First-principles data

Q: What does an NMR calculation (GIPAW in r²SCAN-L) give for MoBaF₈ (P422) (element: F)?
A: The span of ¹⁹F's shielding is 363 ppm.